First-principles data

Compound	Symmetry	System	Method	Distance from Y to its nearest atom (in the bulk) [Å]	Löwdin charge of Y (in the bulk) [e]
Ta	Im-3m, #229	substitutional Y (Ta site) at the 1/2⟨111⟩ dislocation of screw character, b = 1/2⟨111⟩, line direction ⟨111⟩, defect spacing of 8.5 Å along the line	PBEsol	2.92	-0.34